Within DFT-HSE06, P substituting for Se (5-fold site) in CaY2Se4 (space group P2/m) (1 in 16) (remark: doubtful: it includes the strain energy of another functional's geometry) is found to have an energy of substitution of 2.81 eV.
Within PET-OMAD-S (machine-learned potential), Si at the Sb position in Pd1 Pt2 Sb2 (space group R3̄m) (1 of 14 replaced) is found to have an energy of substitution of -0.46 eV.
Within r2SCAN+D3(BJ), P substituting for O in SrBi2O6 (space group P-31m) (1 in 18) is found to have an energy of substitution of 2.07 eV.
Within DFT-r2SCAN, As at the P position in Hf2 Ni1 P1 (space group P1̄) (1 of 8 replaced) is found to have an energy of substitution of 0.75 eV.
Within OFR2, Ta at the W position in Cr2 V1 W1 (space group P4/mmm) (1 of 8 replaced) (remark: doubtful: it includes the strain energy of another functional's geometry) is found to have an energy of substitution of 0.15 eV.
Within DFT-PBEsol, Zr at the Ta position (site 1 of 2) in C1 Ta1 Ti1 (space group R3m) (1 of 8 replaced) is found to have an energy of substitution of -0.01 eV.
Within HSE06+D3(BJ), P at the Se position (site 7 of 8) in ordered Hf₀.₅Zr₀.₅SnSe₄ (space group P3m1) (1 of 32 replaced) (remark: doubtful: it includes the strain energy of another functional's geometry) is found to have an energy of substitution of 2.44 eV.
Sb at the Fe position in α-BFO (1 of 8 replaced) was studied in N12 (remark: doubtful: it includes the strain energy of another functional's geometry), where its energy of substitution equals -0.30 eV.
Within DFT-PBEsol, In at the Pd position in Ag1 Pd2 Y4 (space group R3̄m) (1 of 8 replaced) is found to have an energy of substitution of 0.61 eV.
Within r2SCAN+rVV10, Se at the P position in cadmium germanium phosphide chalcopyrite (1 of 16 replaced) is found to have an energy of substitution of 0.43 eV.
Cd at the Ti position in Cr2 Ti1 (space group Fd3̄m) (1 of 8 replaced) was studied in OFR2, where its energy of substitution equals 2.06 eV.
Within MS0, Ga substituting for Ta in TaTe4 (space group C2/c) (1 in 6) (remark: doubtful: the cell isn't fully relaxed) is found to have an energy of substitution of 1.85 eV.